Simulation summary

We ran r²SCAN on Y2MgF8 (C2/m, #12) and found that its magnetization M is 0.00 Bohr magnetons per atom.
When CaZrCoSi (P4/nmm, #129) is calculated with GGA-PBE, the magnetization M is 0.13 Bohr magnetons per atom.
We ran r²SCAN on Cs3KSn4 (Cmcm) and found that its magnetization M is 0.00 Bohr magnetons per atom.
We ran rev-vdW-DF2 on RbKO (R-3m, #166) and found that its magnetization M is 0.00 Bohr magnetons per atom.
We ran r2SCAN+U on LiMn2GaO6 (P31c, #159) and found that its magnetization M is 0.60 Bohr magnetons per atom.
When LiZrRuIn (F-43m, #216) is calculated with r²SCAN, the magnetization M is 0.00 Bohr magnetons per atom.
When Y2NiMn5O12 (Immm) is calculated with r²SCAN, the magnetization M is 0.00 Bohr magnetons per atom.
We ran r²SCAN on Li2MoO4 (C2/c, #15) and found that its magnetization M is 0.00 Bohr magnetons per atom.